crystal, symmetry, theory, remark, energy of formation [eV/atom]
TiWGe2, P4mm, PBE, -, -0.16
CdZnSeTe, R3m, MS2, doubtful: it includes the strain energy of another functional's geometry, -0.44
CdCo2Ge, Fm-3m, PBEsol, -, 0.16
Cr3Sn, Pm-3n, PBEsol, -, 0.22